DFT results

r2SCAN+rVV10 with HSE06 band edges gives the point defect Ni_i in ordered Mg0.5Zn0.5Se in P-4m2, #115 (chemically ordered alloy) (remark: a lower state may be missing; a further charge may be stable) a highest stable charge q of 2 e and a lowest stable charge state of 0.00 e. DD-RSH-CAM predicts that vanadium at the Al position in ordered Ga0.875Al0.125As in F-43m, #216 (chemically ordered alloy) (remark: this method missed its lab check) has a highest stable charge q of 0.00 e and a lowest stable charge state of -1 e. DD-RSH-CAM gives Cr on Al's site in InAl3As4 in P-43m (an ordered alloy) (remark: this method missed its lab check) a highest stable charge q of 0.00 e and a lowest stable charge state of -1 e. HSE06 gives the point defect Cr_Zn in ordered Mg0.125Zn0.875Se in F-43m, #216 (ordered compound, not a random alloy, Wyckoff site 4b, 4 × Se at d_avg = 2.47 Å) (remark: this method missed its lab check) a highest stable charge q of 1 e and a lowest stable charge state of -1 e. DD-RSH-CAM gives the point defect Mn_B in zinc blende boron phosphide in F-43m, #216 (remark: this method missed its lab check) a highest stable charge q of 1 e and a lowest stable charge state of -1 e. r2SCAN with HSE06 band edges predicts that interstitial Cr in Si2CN4 in Aea2 (remark: a lower state may be missing; a charge may not be stable; a further charge may be stable; the carriers may be the host's own) has a highest stable charge q of 3 e and a lowest stable charge state of -4 e. DD-RSH-CAM gives the point defect P_Al in magnesium aluminum oxide spinel (remark: a further charge may be stable) a highest stable charge q of 2 e and a lowest stable charge state of 0.00 e. DD-RSH-CAM predicts that the point defect Pd_i in ordered Hf0.5Zr0.5O2 in Cmmm, #65 (remark: a further charge may be stable; a lower state may be missing; this method missed its lab check) has a highest stable charge q of 4 e and a lowest stable charge state of -2 e. r2SCAN+rVV10 with HSE06 band edges predicts that I on Se's site in Ge4Se3S in P-1 (an ordered alloy, on the 2i site with 3 Ge neighbours at a mean 2.57 Å) (remark: this method missed its lab check) has a highest stable charge q of 1 e and a lowest stable charge state of -1 e. r2SCAN with HSE06 band edges gives the point defect Ir_Al in ordered Ga0.75Al0.25P in P-43m, #215 (chemically ordered alloy) (remark: a further charge may be stable) a highest stable charge q of 2 e. HSE06 predicts that interstitial Ar in Aurivillius-phase SrBi2Ta2O9 in Cmc21 (remark: the carriers may be the host's own; a lower state may be missing; the guest may have taken a host atom's site; this method missed its lab check) has a highest stable charge q of 2 e. DD-RSH-CAM gives the point defect Sr_Al in ordered In0.25Al0.75P in P-43m, #215 (chemically ordered alloy) (remark: this method missed its lab check) a highest stable charge q of 1 e and a lowest stable charge state of -1 e. DD-RSH-CAM predicts that the point defect Hf_Mg in ordered Mg0.25Zn0.75Se in P-43m, #215 (chemically ordered alloy) has a highest stable charge q of 2 e and a lowest stable charge state of 0.00 e. r2SCAN with HSE06 band edges predicts that the point defect P_O in cubic yttrium(III) oxide in Ia-3, #206 (remark: a further charge may be stable; this method missed its lab check) has a highest stable charge q of 7 e. HSE06 gives Br_ad on free-standing ML 2H-MoSe2 (remark: a charge is only barely stable) a highest accessible stable charge state q of 1 e and a most negative stable charge state of -1 e. HSE06 predicts that the point defect Au_Li in LiNbO3-type lithium tantalate (remark: a further charge may be stable) has a highest stable charge q of 4 e and a lowest stable charge state of 0.00 e. DD-RSH-CAM predicts that interstitial Cr in MgO in Fm-3m (remark: a lower state may be missing; a charge may not be stable; the carriers may be the host's own; the guest may have taken a host atom's site; this method missed its lab check) has a highest stable charge q of 4 e. DD-RSH-CAM gives the point defect Au_i in zinc blende cadmium telluride in F-43m, #216 (remark: a lower state may be missing; this method missed its lab check) a highest stable charge q of 1 e and a lowest stable charge state of 0.00 e. HSE06 predicts that the point defect Cu_Al in ordered AlSb0.5As0.5 in P-4m2, #115 (chemically ordered alloy) (remark: this method missed its lab check) has a highest stable charge q of 0.00 e and a lowest stable charge state of -2 e. r2SCAN with HSE06 band edges predicts that N on Se's site in Zn4SeS3 in P-43m (an ordered alloy) (remark: a further charge may be stable; this method missed its lab check) has a highest stable charge q of 0.00 e and a lowest stable charge state of -1 e. HSE06 predicts that Cu on Nb's site in ferroelectric LiNbO3 in R3c (remark: a further charge may be stable; this method missed its lab check) has a highest stable charge q of 3 e and a lowest stable charge state of -4 e. DD-RSH-CAM predicts that the point defect Pd_In in ordered In0.5Al0.5P in P-4m2, #115 has a highest stable charge q of 1 e and a lowest stable charge state of -2 e. HSE06 gives the point defect Se_O in zircon-type hafnium orthosilicate (remark: a further charge may be stable) a highest stable charge q of 6 e and a lowest stable charge state of -2 e. r2SCAN with HSE06 band edges predicts that the point defect Ir_La in hexagonal lanthanum(III) oxide (remark: the carriers may be the host's own; a charge may not be stable; a further charge may be stable) has a highest stable charge q of 4 e. DD-RSH-CAM predicts that the point defect Ir_Ti in ordered PbZr0.5Ti0.5O3 in R3m, #160 (remark: a charge may not be stable) has a highest stable charge q of 5 e. HSE06 gives B on Se's site in cristobalite-like GeSe2 in I-42d (remark: a further charge may be stable) a highest stable charge q of 0.00 e and a lowest stable charge state of -3 e. HSE06 gives the point defect Na_Mg in ordered Mg0.5Zn0.5O in Pmc21, #26 (chemically ordered alloy) (remark: a further charge may be stable; not checked against measurements) a highest stable charge q of 1 e and a lowest stable charge state of -1 e. r2SCAN with HSE06 band edges gives the point defect Re_Al in ordered AlSb0.125As0.875 in F-43m, #216 (ordered-alloy host, Wyckoff position 16e, coordinated by 3 As and 1 Sb (mean bond length 2.49 Å)) (remark: a charge may not be stable) a highest stable charge q of 2 e. HSE06 predicts that the point defect Ba_Al in ordered Ga0.25Al0.75P in P-43m, #215 (chemically ordered alloy) (remark: a charge may not be stable; a lower state may be missing; a further charge may be stable; not checked against measurements) has a highest stable charge q of 2 e. dielectric-dependent range-separated hybrid r2SCAN gives vanadium on Zr's site in free-standing monolayer ZrNCl (β) a highest accessible stable charge state q of 1 e and a most negative stable charge state of -1 e. HSE06 predicts that the point defect P_Te in alpha-bismuth(III) telluride (occupying the 6c position, with site-to-neighbor distances to 3 Bi and 2 Te averaging 3.36 Å) (remark: this method missed its lab check) has a highest stable charge q of 0.00 e and a lowest stable charge state of -1 e.